First-principles data

GGA-PBEsol run on VMoN2 [P-6m2] finished: ΔHf = -1.0 eV atom⁻¹
WC run on AlInB2N4 [P3m1], 1/1 SL finished: effective mass of electrons = 0.49 m₀